formula, case, theory, remark, ΔE_uptake of the ligand [eV]
clean (010)-oriented β-Ga2O3 slab, "reaction Ga(acac)* + Hacac(g) → Ga(acac)2* + H* (on O) at a top Ga atom (originally bonded to 3 O), surface unit cell of 1.37 nm²", HSE06-D3(BJ)//r2SCAN+rVV10, "not checked against measurements; a state may be metastable; crowded by its periodic images; the surface is metastable, as it has a lower form", -2.23
BaF2(111), "reaction Ba* + F* + SiCl4(g) → BaCl* + SiFCl3(g) at a top Ba atom (originally bonded to 7 F), 1.48 nm² cell", HSE06-D3(BJ)//r2SCAN+rVV10, not checked against measurements, -0.88
amorphous SiO2 with 1.4 free OH per nm², "reaction Si(hfac)* + Hhfac(g) → Si(hfac)2* + H* (on O) at a top Si atom (originally bonded to 4 O), 1.45 nm² cell", HSE06-D3(BJ)//r2SCAN+rVV10, "not checked against measurements; a state may be metastable; another Si also takes a fifth neighbour, which the equation doesn't show; crowded by its periodic images; one patch of a glass that a learned potential made; the site is in a strained three-membered ring; the surface is metastable, as it has a lower form", -0.79
(111)-oriented CdF2 surface, "reaction Cd* + F* + Ga(NMe2)3(g) → Cd(NMe2)* + GaF(NMe2)2(g) at a top Cd atom (originally bonded to 7 F), surface unit cell of 1.50 nm²", HSE06-D3(BJ)//r2SCAN+rVV10, not checked against measurements; a state may be metastable, 0.21
clean CuO(111), "reaction CuCl2* + PMe3(g) → CuCl2(PMe3)* at a top Cu atom (originally bonded to 3 O), surface unit cell of 1.39 nm²", r2SCAN+rVV10, not checked against measurements; a state may be metastable; r2SCAN+rVV10 distorts this crystal's cell, -0.95
fluorinated α-Al2O3 (0001) surface with an F coverage of 10.2 nm⁻², "reaction AlI* + F* + HI(g) → AlI2* + HF(g) at a top Al atom (originally bonded to 3 F and 3 O), restructured surface, 1.37 nm² supercell", RPBE//r2SCAN+rVV10, "not checked against measurements; a state may be metastable; the surface has many rebuilt forms, and lower ones may exist", 0.74
α-AlF3(01-12) at its sixfold site, "reaction Al* + N2H4(g) → Al(N2H4)* at a top Al atom (originally bonded to 6 F), 1.92 nm² cell", ωB97M-V//r2SCAN+rVV10, not checked against measurements; a state may be metastable, -2.60
F-terminated m-HfO2(-111) (18.3 F nm⁻²), "reaction Hf(tfac)3* + F* + Htfac(g) → Hf(tfac)4* + HF(g) (tfac = trifluoroacetylacetonate) at a top Hf atom (originally bonded to 6 F; already out on the surface, 6.3 Å from its lattice site), restructured surface, 1.31 nm² supercell", rev-vdW-DF2//r2SCAN+rVV10, "not checked against measurements; a state may be metastable; crowded by its periodic images; includes a rearrangement of the surface; the surface has many rebuilt forms, and lower ones may exist; the surface is metastable, as it has a lower form", 0.09
CoCl2(10-14) with a single CoCl2 unit added, "reaction Co* + Cl* + HI(g) → CoI* + HCl(g) at the added Co atom (originally bonded to 4 Cl), surface unit cell of 1.49 nm²", RPBE//r2SCAN+rVV10, not checked against measurements; its electronic state is in doubt, -0.24
amorphous-state ZrF4, "reaction Zr(hfac)3* + F* + Hhfac(g) → Zr(hfac)4* + HF(g) at a top Zr atom (originally bonded to 6 F), surface unit cell of 1.39 nm²", r2SCAN+rVV10, not checked against measurements; a state may be metastable; crowded by its periodic images; one site of one small amorphous model, 0.96
(001)-oriented SnF4 surface, "reaction SnBr3* + F* + SiBr4(g) → SnBr4* + SiFBr3(g) at a top Sn atom (originally bonded to 6 F), surface unit cell of 1.65 nm²", HSE06-D3(BJ)//r2SCAN+rVV10, not checked against measurements; a state may be metastable, -0.58
HfF4(-111), "reaction HfH2* + F* + SiH4(g) → HfH3* + SiH3F(g) at a top Hf atom (originally bonded to 6 F), 1.78 nm² cell", ωB97M-V//r2SCAN+rVV10, not checked against measurements, 0.88
"GaN(0001), with three Cl for every four top Ga atoms", "reaction Ga* + Cl* + HCOOH(g) → Ga(HCOO)* + HCl(g) at a top Ga atom (originally bonded to 3 N and 2 Cl), 1.05 nm² cell", rev-vdW-DF2//r2SCAN+rVV10, not checked against measurements; the polar slab has an unscreened field, -0.44
CuCl(110), "reaction Cu* + PEt3(g) → Cu(PEt3)* at a top Cu atom (originally bonded to 3 Cl), 1.60 nm² cell", HSE06-D3(BJ)//r2SCAN+rVV10, "not checked against measurements; the whole slab distorted, so it may not be the real surface", -1.79
"fluorinated rutile SnO2(110), with 9.3 F per nm²", "reaction Sn* + F* + SiBr4(g) → SnBr* + SiFBr3(g) at a top Sn atom (originally bonded to 5 O and 1 F), 1.29 nm² cell", rev-vdW-DF2//r2SCAN+rVV10, not checked against measurements; sensitive to the slab's thickness, -0.89
LiF(100), "reaction Li* + F* + Htfac(g) → Li(tfac)* + HF(g) (tfac = trifluoroacetylacetonate) at a top Li atom (originally bonded to 5 F), 1.18 nm² cell", rev-vdW-DF2//r2SCAN+rVV10, not checked against measurements, 0.91
ScF3(100) at its fivefold site, "reaction Sc* + F* + Hacnac(g) → Sc(acnac)* + HF(g) (acnac = 4-iminopent-2-en-2-olate) at a top Sc atom (originally bonded to 5 F), 1.62 nm² cell", ωB97M-V//r2SCAN+rVV10, not checked against measurements; includes a rearrangement of the surface, -0.59